Simulation summary

Na14Cd2O9 (space group P-3), Cd self-interstitial
functional: r2SCAN with HSE06 band edges
remark: further charges may be stable
E(+2/+1) - E_VBM: 2.50 eV
E_CBM - E(+2/+1): 0.39 eV

Sr7GeN6 (space group Pbcn), N self-interstitial
functional: r2SCAN with HSE06 band edges
remark: further charges may be stable
E(+3/+1) - E_VBM: 0.12 eV